DFT results

[RPBE] rock salt TiN, interstitial fluorine (F_{i}) diffusion, path: the lowest for long-range travel (remark: not checked against measurements): lowest eigenvalue of the saddle-point elastic dipole tensor relative to the orientation-averaged ground state (positive for lattice expansion) = -16.0 eV, ΔP2 (ΔP1 ≤ ΔP2 ≤ ΔP3), principal values of the saddle-point elastic dipole minus the orientation-averaged ground-state dipole, positive = expansive = 8.7 eV, maximum eigenvalue of the elastic dipole difference P_saddle − ⟨Pgs⟩, with ⟨ ⟩ the average over orientations (positive = expansive) = 18.5 eV
[LC-ωPBE-D3(BJ)/SMD//B3LYP-D4] aqueous cleavage of the Si-O bond of Si(OCH3)2(CH=CH2)-OCH3 by OH⁻, extra explicit waters: 3, etchant: 1 M, mechanism: associative (remark: this method missed its lab check): maximum Gibbs energy rise from the reactants or any minimum to a later transition state at 25 °C = 77.2 kJ/mol, log₁₀(k_TST/s⁻¹) per bond (25 °C, [etchant] = 1 M) = -0.7
[RPBE//r2SCAN+rVV10] Ti(0001) with a terrace Cl density of 5.1 per nm², etch step *TiCl3 + *Cl → TiCl4(g) (the Ti is an adatom, and takes Cl from the terrace), lateral cell area of 1.19 nm² (remark: not checked against measurements; its electronic state is in doubt; r2SCAN+rVV10's magnetism here may be an artefact): Ea = 0.37 eV, reverse reaction barrier with the products still adsorbed = 0.18 eV, overall activation barrier including product desorption (maximum energy increase from any state to a subsequent one) = 2.99 eV
[HSE06 on r2SCAN+rVV10 geometries] Al-for-Hf substitution at the (010)-plane 180° ferroelectric domain wall in o-phase (Pca2_1) Hf0.5Zr0.5O2, with the tetragonal pattern kept and the polar layers in register, cations ordered in planes that alternate along c, at -2% biaxial strain across the polar axis, charge -1, defect at (0, 0, 0) of the non-polar parent's cell, one defect per 53 Å² of wall (remark: not checked against measurements; the periodic cell distorts the wall's potential step; uncorrected for its images' field, which can attract the wall): absolute difference in defect energy between the two domains = 0.021 eV
[LAK on r2SCAN geometries] InGaZnO4 (amorphous, low density, 5.24 g/cm³), O atom (bonded to 1 In and 2 Zn; 3.00 Å from the defect) at an O vacancy holding one H (charge +1; as H on metal; the missing O was bonded to 2 Ga and 1 Zn; nearest metals Ga at 1.8 Å, Zn at 2.0 Å, Ga at 2.7 Å, Zn at 3.1 Å and Zn at 3.6 Å) (remark: such values missed their lab check; a learned potential made the glass): ¹⁷O quadrupolar coupling constant C_Q = 4.23 MHz
[ωB97M-V//ωB97X-D3(BJ)] gas-phase dissociation GaCl2(NMe2)⁻ → GaCl(NMe2)⁻ + Cl (remark: not checked against measurements): ΔE_diss(0 K) = 3.14 eV
[PBEsol on r2SCAN+rVV10 geometries] free-standing (100) slab of monoclinic (P21/c) HfO2 with 6 cation layers, biaxially strained by -3%, no adsorbates (remark: not checked against measurements): surface formation energy (mean of both faces, relative to the equally strained crystal) = 1.91 J m-2, energy relative to the unstrained bulk monoclinic (P21/c) phase = 588.6 meV per cation, parent-crystal energy at the film's strain, referenced to the bulk monoclinic P21/c phase at zero strain = 81.2 meV per cation, absolute electrostatic potential energy difference between the vacuum regions on either side of the slab = 0.00 eV
[optB88-vdW//rev-vdW-DF2] the reaction AlBrI2* → AlI2* + Br* on Al-terminated Al3Ta(110) (remark: the same calculation in rev-vdW-DF2 missed its lab check): activation energy from the adsorbed reactant = 0.35 eV, transition-state energy referenced to the vapour-phase reactant = -2.20 eV
[r2SCAN] Mo5Si3 in I4/mcm, off-center substitutional N at the Mo site, Mo at the 16k position (remark: not checked against measurements): defect formation energy relative to the lowest-energy N site at the Mo-rich limit where a native defect becomes spontaneous = 2.08 eV, defect formation energy relative to the lowest-energy N site at the Si-rich limit where a native defect becomes spontaneous = 0.92 eV, E_f − E_f,min for N sites at mid-range chemical potentials = 1.24 eV
[rev-vdW-DF2] elementary step HCO* + * → CO* + H* on Mo(111): carbon-hydrogen distance in the activated complex (bond being broken) = 1.41 angstrom, absolute value of the transition-state imaginary frequency, frozen slab = 595 cm⁻¹, q_Bader(ads) at the TS = -1.11 e, ZPE(TS) − ZPE(reactant state) = -0.11 eV
[PBEsol] CuAl in C2/m, disorder due to antisite defects, LRO parameter 0.00, ordered = 1, random = 0 (remark: the lattice partly rebuilt itself on relaxing; a cell changed shape, which a film might not allow; not fully relaxed): density of states at the Fermi level = 0.27 states/(eV atom), E − E_perfect per atom = 0.129 eV atom⁻¹
[r2SCAN+rVV10//rev-vdW-DF2] the reaction CF2C(O)CCO* → CFC(O)CCO* + F* on Cu(111) (remark: the same calculation in rev-vdW-DF2 missed its lab check): activation energy from the adsorbed reactant = 0.51 eV